Simulation summary

r²SCAN+rVV10 run on K2ThPuTe4 (P2/m) finished: net moment = 0.00 μB/atom
r²SCAN run on Cs3ScV2O8 (No. 164) finished: gap slope with pressure = 9.1 meV/GPa, theoretical gap slope with log volume = -0.50 eV, theoretical least direct gap slope with log volume = -1.15 eV, hydrostatic bulk modulus = 54.6 GPa
r²SCAN run on Pr2MoB2O9 (No. 2) finished: bulk over shear modulus = 2.14, longitudinal sound speed = 5.35 km/s, transverse sound speed = 2.87 km/s, mean sound speed = 3.20 km/s, Debye temperature = 406 K, minimum lattice thermal conductivity = 1.1 W/(m K)
r²SCAN shifted to the HSE06 gap run on potassium dimolybdate (K2Mo2O7) (No. 2) finished: onset of direct absorption at 1 per μm = 4.88 eV, theoretical onset above band gap = 0.01 eV, onset of direct absorption at 10 per μm = 5.21 eV, direct absorption at 589 nm = 0.00 per μm, efficiency of an ideal solar cell 0.5 μm thick by direct absorption = 0.0 %
r²SCAN run on MgAg5 (No. 155) finished: interband ε2 (3 eV) = 1.6, interband ε2 (5 eV) = 3.7
r²SCAN run on LaY(AsO4)2 (No. 82) finished: gap slope with pressure = 38.1 meV/GPa, theoretical gap slope with log volume = -5.56 eV, theoretical least direct gap slope with log volume = -5.56 eV, hydrostatic bulk modulus = 146 GPa
r²SCAN run on NaInP2O7 (No. 14) finished: electron density of states mass = 0.50 m_e, effective density of conduction states at 300 K = 8.7e+18 per cm³, distance to the next conduction band = 1.10 eV, hole mass = 3.4 m_e, hole density of states mass = 4.7 m_e, effective density of valence states at 300 K = 2.6e+20 per cm³
r²SCAN run on La3ScMg4 (No. 123) finished: shear modulus = 18.9 GPa, Young's modulus = 48.1 GPa, Poisson ratio = 0.27, density = 3.95 g/cm³, hydrostatic bulk modulus = 35.1 GPa, universal anisotropy index = 5.0